{"formula": "Ti6SnN", "sg": "R-3m, No. 166", "xc": "r²SCAN", "field gradient Vzz (Ti) [×10²¹ V/m²]": -4.38, "field gradient's asymmetry (Ti)": 0.66, "quadrupole coupling size (Ti) [MHz]": 26.2, "highest NQR line (Ti) [MHz]": 5.35, "field gradient Vzz (Sn) [×10²¹ V/m²]": 8.34, "field gradient's asymmetry (Sn)": 0.00}
{"formula": "BaCaCrF7", "sg": "P2/c", "xc": "r2SCAN+U", "mean electron effective mass [electron masses]": 16.00}